Calculated properties

Calculations on RbMn2AsSe (No. 119) with MACE-MPA-0 (machine-learned potential) (remark: not the ground state) yield an energy of formation of -0.22 eV per atom.

Calculations on Mn2Fe2N (No. 65) with PET-OMat-S (machine-learned potential) yield an energy of formation of -0.10 eV per atom.